DFT results

Q: What does DFT (r2SCAN) give for the recoil ejection of SiF3 from the surface of α-cristobalite SiO2(101) with 4.9 F per nm², then modified (O replaced by 2 F: 3.7 per nm²) (center-of-mass impulse on SiF3 along the outward normal, with its Si atom 1.02 Å below the highest atom and 1 Si-O bond to the substrate, cell area 1.63 nm², T = 0 K) (remark: not checked against measurements)?
A: The unrelaxed removal energy of neutral SiF3 (all atoms fixed) is 6.39 eV.

Q: What does LAK on r²SCAN geometries give for an O atom (of a hydroxyl; neighbours Ga at 1.92 Å (which has 4 O), Zn at 2.21 Å (3 O), In at 2.23 Å (6 O); H at 1.007 Å; 1.01 Å from the defect) at interstitial H (charge -1; as a hydroxyl; nearest metals Ga at 2.3 Å, Zn at 2.6 Å, In at 2.7 Å, Ga at 2.8 Å and In at 2.8 Å) in amorphous phase of In-Ga-Zn-O with 3:1:2 cation stoichiometry (remark: such values missed their lab check; a learned potential made the glass; it may ionize in a larger cell; metals trap two of the electrons, and in HSE06 such forms are almost never as stable as charge +1; the sign means little, as η is near 1)?
A: The ¹⁷O quadrupolar coupling constant C_Q is -4.08 MHz and the quadrupolar asymmetry is 0.93.

Q: What does r²SCAN+rVV10 give for the band of the bend of CH bonded to three Si (mixed with the scissor of AsH2 bonded to Si; 3 modes per cell) at the reacting site after the step AsH3(g) → AsH2* + H* (at the two atoms of one dimer (bare Si and bare C)) on bare silicon (001) surface with a 2×1 reconstruction (2.4 nm² supercell) (remark: the product may have lower forms)?
A: The harmonic vibrational frequency of the band's lowest mode is 953 1/cm and the ω_harm (highest mode of the band) is 972 1/cm.

Q: What does rev-vdW-DF2//r²SCAN+rVV10 give for the reaction SiH3* + H* → SiH4(g) (recombinative desorption) at two neighbouring top atoms (Ga-SiH3 and Ga-H) on GaN(0001) with co-adsorbed H on surrounding sites (θ(H) = 3/4, in-plane cell area 1.05 nm²) (remark: r2SCAN+rVV10 missed its lab check on barriers; a higher saddle may lie on the way; the saddle covers only a later part of the step; the surface rearranged as it relaxed)?
A: The activation energy is 2.27 eV and the overall energy barrier including desorption (largest rise from any state to a later one) is 2.40 eV.

Task: estimate the HSE06 ΔSCF on r²SCAN+rVV10 geometries result for a Cl atom (bonded to 2 Zn of the surface) of reacted AlCl3 (split into AlCl2 (on F and O) and Cl (on Zn)) on fluorinated wurtzite ZnO(10-10) with 11.9 F per nm² (adsorbed at an areal density of 0.75/nm²) (remark: not checked against measurements; the surface is metastable, as it has a lower form; other products may be lower).
Answer: Cl 2p3/2 core-electron binding energy shift (ΔCEBE) relative to Cl bound to Al in an isolated AlCl3 molecule -0.74 eV

Q: What does DD-PBE0 give for the O-site F dopant in amorphous InGaZnO (In/Ga/Zn = 2/1/1) (on a host O site, original nearest neighbours Ga (1.86 Å), Ga (1.90 Å) and In (2.05 Å)) (remark: a learned potential made the glass; not checked against measurements; one site in one model; includes a lasting rearrangement of the glass)?
A: The Fermi level, counted upwards from the conduction band minimum, at which the ion takes two electrons and parts into a neutral O vacancy and a distant ion (charge +1) is 0.12 eV.

Task: estimate the LAK on r²SCAN geometries result for Zn2SnO4 (P4122) with 6.25% of the Sn atoms replaced by Sb (7.7×10²⁰ cm⁻³) (neutral dopants in a periodic supercell, undoped r2SCAN lattice parameters, without SOC) (remark: not checked against measurements).
Answer: change in energy with doping of the lowest level arising from valence band edge splitting -0.243 eV, spectral weight carried by the lowest component of the split valence band maximum 9 %, doping-induced shift of the second-lowest VBM-derived level -0.009 eV and spectral weight of the second-lowest VBM-derived level 90 %

Q: What does HISS give for a regular Si-Si bond with added NH near the interface of Si4O5N2 on Si(001) (at a depth of 0.1 Å in amorphous Si4O5N2 from interface 2) (remark: one site in one model; a lower state of another sort isn't counted; a lower structure may be missing; the passivant doesn't stay bonded at the defect; the defect moves or rebonds away from this site; not checked against measurements)?
A: The passivation reaction energy (negative = exothermic) with N2 and H2 molecules as reservoirs, EF at mid-gap of Si is -1.50 eV and the NH3-based passivation reaction energy with H2 by-product (negative if exothermic), Fermi energy at mid-gap of silicon is -0.27 eV.

Task: estimate the LAK ΔSCF on r²SCAN geometries result for a Ga atom (neighbours O at 1.86, 1.93, 2.01 and 2.02 Å; H at 1.64 Å; nearest metal Zn at 3.11 Å; 1.64 Å from the defect) at interstitial H (charge -1; as H on metal; nearest metals Ga at 1.6 Å, In at 2.2 Å, Zn at 2.6 Å, Zn at 2.7 Å and Ga at 3.6 Å) in amorphous phase of In-Ga-Zn-O with 1:1:2 cation stoichiometry (remark: not checked against measurements; a learned potential made the glass; usually not the lowest form at this charge; includes a lasting rearrangement of the glass; without the cell's charged background, about 0.2 eV higher per unit of positive charge).
Answer: ΔEB(Ga 2p) with respect to the pristine-film Ga average -0.18 eV

Task: estimate the DFT (r2SCAN) result for an O atom (bonded to 1 In and 3 Zn; to 1 In and 2 Zn without the defect; 2.60 Å from the defect) at an O vacancy with one H 2.9 Å away (charge -1; as H on metal; the missing O was bonded to 1 Ga and 2 Zn; the metals nearest to the vacant site are Ga at 1.5 Å, Zn at 1.7 Å, Zn at 1.8 Å, Zn at 2.7 Å and Ga at 3.3 Å) in amorphous phase of In-Ga-Zn-O with 1:3:6 cation stoichiometry (remark: such values missed their lab check; a learned potential made the glass; metals trap two of the electrons, and in HSE06 such forms are almost never as stable as charge +1).
Answer: ¹⁷O quadrupolar coupling constant C_Q 2.30 MHz and quadrupolar asymmetry 0.53

Task: estimate the HISS result for an H-containing O vacancy near the interface of Al2O3 on an As-terminated In0.5Ga0.5As(001) surface (1.0 Å from the upper As-terminated (001) face of In0.5Ga0.5As, interface 1, into amorphous Al2O3) (remark: one site in one model; one charge is only metastable; the glass itself may hold the carrier; the same calculation in HSE06 missed its lab check).
Answer: (+1/0) charge transition level above the VBM of In0.5Ga0.5As 1.07 eV

Task: estimate the r²SCAN+rVV10//rev-vdW-DF2 result for the reaction cyclo[CCCHCHCH]* → CHCHCHCC* on Hf/N-terminated HfN(100) (remark: not checked against measurements).
Answer: ΔE_rxn (species adsorbed separately) 0.53 eV

Q: What does RPBE give for intergranular diffusion of Nb along the Σ5 (210)[001] symmetrical tilt boundary in fcc Ir (remark: the same calculation in r2SCAN missed its lab check; may depend on the cell's width)?
A: The migration energy of the Nb–vacancy pair on Ir sites along [1-20] is 1.83 eV.

Task: estimate the HISS result for an N vacancy with added 2 H near the interface of Al2O3 on Al0.25Ga0.75N(0001) (1.5 Å into the Al0.25Ga0.75N from interface 1, the Ga face, (0001), of Al0.25Ga0.75N against Al2O3) (remark: one site in one model; a metastable level in HSE06; the passivant doesn't stay bonded at the defect; the defect moves or rebonds away from this site; an unsure charge correction; its depth differs with its charge; the same calculation in HSE06 missed its lab check).
Answer: (+5/+4) charge transition level above the VBM of Al0.25Ga0.75N 2.27 eV and (+4/+3) charge transition level above the VBM of Al0.25Ga0.75N 2.02 eV

Q: What does r²SCAN+rVV10 give for the reaction NH3 → NH2* + H* (dissociative adsorption) on monolayer h-BN (1.35 nm² cell) (remark: charges from the smooth valence density)?
A: The combined Bader charge of the gas-phase-derived atoms at the saddle point is -0.14 e and the net Bader charge on the gas-derived atoms with the products adsorbed is -0.24 e.

Q: What does DFT (r2SCAN) give for the O_As defect in zinc-blende aluminum arsenide [F-43m, #216] (charge -1, Cs symmetry, local vibrational mode: the 4th highest of 8, in a phonon gap) (remark: its lab check passed, but had no case like this)?
A: The harm. freq. is 270 1/cm and the ω_harm (¹⁶O→¹⁸O at defect O) is 267 1/cm.